Calculated properties

Calculations on a (001)-oriented W2SiS6 surface (P2, #3) with r2SCAN+rVV10 yield a specific surface energy of 0.10 J m-2.

With DFT-r2SCAN, we obtain for a (001)-oriented HfSiS4 surface (C2/m, #12) a specific surface energy of 0.03 J m-2.

Calculations on a (110)-oriented chalcopyrite-type ZnGeP2 surface with DFT-r2SCAN yield a specific surface energy of 0.89 J m-2.

Calculations on a (001)-oriented Cd2Ru3Ta2 surface (I4/mmm, #139) with DFT-r2SCAN yield a specific surface energy of 0.64 J m-2.

Calculations on the (100) surface of Pd2ZnSi (P21) with DFT-r2SCAN yield a specific surface energy of 1.27 J m-2.

With DFT-r2SCAN, we obtain for a (311)-oriented Cu4MnTh surface (F-43m, #216) a specific surface energy of 1.53 J m-2.

With DFT-r2SCAN, we obtain for the (001) surface of GdWN3 (Pna21) (remark: may be polar) a specific surface energy of 1.76 J m-2.

Calculations on a (0001)-oriented Ti5Li2B12 surface (R-3m, #166) with r2SCAN+rVV10 yield a specific surface energy of 0.30 J m-2.

Calculations on a (110)-oriented PdRb2Te2 surface (Immm, #71) with r2SCAN+rVV10 yield a specific surface energy of 0.30 J m-2.

With DFT-r2SCAN, we obtain for a (201)-oriented Ni4ErP2 surface (P42/mnm, #136) (non-spin-polarized) a specific surface energy of 1.78 J m-2.

Calculations on a (02-21)-oriented WPrN3 surface (R3c, #161) with DFT-r2SCAN yield a specific surface energy of 1.52 J m-2.

With DFT-r2SCAN, we obtain for a (0001)-oriented GaCr3W2 surface (P-3m1, #164) a specific surface energy of 2.75 J m-2.

With r2SCAN+U, we obtain for the (331) surface of Pt2In2O7 (Fd-3m) (remark: may be polar) a specific surface energy of 1.98 J m-2.

With DFT-r2SCAN, we obtain for the (100) surface of Rb2GeBr4 (Pnma) a specific surface energy of 0.11 J m-2.

Calculations on a (110)-oriented Rh4TiSc3SbTe3 surface (P-43m, #215) with r2SCAN+rVV10 yield a specific surface energy of 1.45 J m-2.

With r2SCAN+rVV10, we obtain for a (011)-oriented VCuCs2Te4 surface (Fddd, #70) (remark: perhaps lowered by a distortion) a specific surface energy of 0.16 J m-2.

With DFT (LDA), we obtain for the (171) surface of YPd4HgCd (Cmmm) a specific surface energy of 1.39 J m-2.

With DFT-r2SCAN, we obtain for the (100) surface of Li6YN3 (C2/m) a specific surface energy of 0.38 J m-2.

Calculations on a (011)-oriented GaCo3Ta3SiAs surface (C2221, #20) (non-spin-polarized) with DFT-r2SCAN yield a specific surface energy of 2.79 J m-2.

Calculations on a (210)-oriented TaHfSi surface (Pnma, #62) with DFT-r2SCAN yield a specific surface energy of 2.36 J m-2.

With r2SCAN+U, we obtain for the (10-10) surface of K2Ni2Ti2O7 (P-31m) a specific surface energy of 0.60 J m-2.

With DFT-r2SCAN, we obtain for a (100)-oriented anatase-type SnO2 surface (I41/amd, #141) a specific surface energy of 1.20 J m-2.

With DFT-r2SCAN, we obtain for the (102) surface of Mn4RuSiB2 (I4/mcm) a specific surface energy of 2.15 J m-2.

Calculations on a (101)-oriented ordered BaHf0.5Zr0.5N2 surface (I-4, #82) with DFT-r2SCAN (remark: may be polar) yield a specific surface energy of 1.42 J m-2.

With DFT-PBEsol, we obtain for a (10-10)-oriented Re3VC2 surface (P63/mmc, #194) a specific surface energy of 3.35 J m-2.

Calculations on the (101) surface of Zn12Sn5Si7N24 (C2) with DFT-r2SCAN yield a specific surface energy of 2.10 J m-2.

Calculations on a (221)-oriented Cs3SbSe3 surface (P213, #198) with r2SCAN+rVV10 (remark: perhaps lowered by a distortion) yield a specific surface energy of 0.29 J m-2.

Calculations on a (101)-oriented BeB2O4 surface (I-42d, #122) with DFT-r2SCAN (remark: may be polar) yield a specific surface energy of 1.70 J m-2.

With r2SCAN+rVV10, we obtain for a (210)-oriented β-PbO2 surface (P42/mnm, #136) a specific surface energy of 1.22 J m-2.

With DFT-r2SCAN, we obtain for a (010)-oriented Er3As5O12 surface (P1, #1) (remark: may be polar) a specific surface energy of 0.82 J m-2.

Calculations on a (30-31)-oriented Ni6LaGe4 surface (P-6m2, #187) (non-spin-polarized) with DFT-r2SCAN yield a specific surface energy of 1.38 J m-2.

Calculations on a (110)-oriented SnCoPa surface (F-43m, #216) (non-spin-polarized) with DFT-r2SCAN yield a specific surface energy of 1.45 J m-2.